DFT results

## RbAlF$_4$ (rubidium tetrafluoroaluminate) [P4/mmm]
PW91 results
remark: doubtful: it includes the strain energy of another functional's geometry
energy relative to the P4/mbm structure: -0.16 meV/atom

## SrHfO$_3$ (strontium hafnate) [Cmcm]
MACE-MPA-0 (machine-learned potential) results
energy relative to the P4/mbm structure: -8.60 meV/atom